the aqueous reaction NH2OH + Si(NH2)4 → NH3 + Si(NH2)3(ONH2), undissociated molecules at 1 mol/L in pure water, no explicit solvent | ωB97M-V/SMD//B3LYP-D4 (remark: checked against only a few measurements) | Gibbs energy of reaction at 25 °C -39.0 kJ/mol | electronic energy of reaction -37.3 kJ/mol
reaction of H<sub>2</sub>O with Si(OH)(SiH<sub>3</sub>)<sub>3</sub> in water to give Si(OH)<sub>2</sub>(SiH<sub>3</sub>)<sub>2</sub> and SiH<sub>4</sub>, undissociated molecules at 1 mol/L in pure water, no explicit solvent | ωB97M-V/SMD//B3LYP-D4 (remark: checked against only a few measurements) | Gibbs energy of reaction at 25 °C -99.7 kJ/mol | electronic energy of reaction -84.3 kJ/mol